Computed values

Q: What does DFT (PBEsol) give for the Al3Th (10-11) surface [P63/mmc]?
A: The surface energy is 1.42 J/m².